First-principles data

| Compound | System | Functional | Remark | Result |
|---|---|---|---|---|
| gas-phase reaction Si(OCH3)3(CH2CH2CH3) + Si(OH)2(OSiH3)2 → Si(OCH3)2(CH2CH2CH3)(OSi(OH)(OSiH3)2) + CH3OH | second reactant: a molecular model of a geminal silanol; surface modeled: silica | transition-state theory with Eckart tunneling on PBE0-D3(BJ)//ωB97X-D3(BJ) | not checked against measurements | log10 k at 100 °C (high-pressure limit, k in cm³ molecule⁻¹ s⁻¹) -26.8; log10 k at 200 °C (high-pressure limit, k in cm³ molecule⁻¹ s⁻¹) -25.0; log10 k at 300 °C (high-pressure limit, k in cm³ molecule⁻¹ s⁻¹) -23.8; log10 k at 400 °C (high-pressure limit, k in cm³ molecule⁻¹ s⁻¹) -22.9 |
| gaseous OsF6 | name: osmium hexafluoride | PBE0-D3(BJ)//ωB97X-D3(BJ) | not checked against measurements | vertical ionization potential 12.42 eV; ionization energy (adiabatic) 12.24 eV; vertical electron affinity 5.07 eV; adiabatic EA 5.32 eV; vertical detachment energy of the anion 5.78 eV |
| clean NiSi(010) surface (indexed in Pnma with b as the shortest axis) | surface Ni atom (bonded to H and 4 Si, and to Si of the adsorbate; 0.1 Å above the adsorbate-free surface's top heavy atom) beside reacted SiH3Cl (split into SiH3 (on Ni and Si) and Cl (on Si)), θ = 0.89 nm⁻² | PBEsol ΔSCF on r2SCAN+rVV10 geometries | its lab check passed, but had no case like this; the thin slab distorts; the surface is metastable, as it has a lower form; its calibration, in a metal, may not carry over; other products may be lower | binding energy E<sub>b</sub> of the nickel 2p3/2 level with respect to the Fermi energy after calibration to one experimental line 853.23 eV |
| clean Cu<sub>2</sub>O(111) surface | ordered monolayer of the carboxylic acid C3H6O2 (R-COOH → RCOO* + H*, R = ethyl, H* on a surface anion), packing density 4.84 molecules/nm², 3 per supercell | rev-vdW-DF2 | this kind of calculation missed its lab check; a non-stoichiometric surface may be more stable; not every molecule is bonded to the surface; protons moved, so the layer isn't quite the equation's product; includes a rearrangement of the surface | monolayer height, measured from the uncoated surface's highest atom to the molecules' highest atom with H omitted 4.4 Å |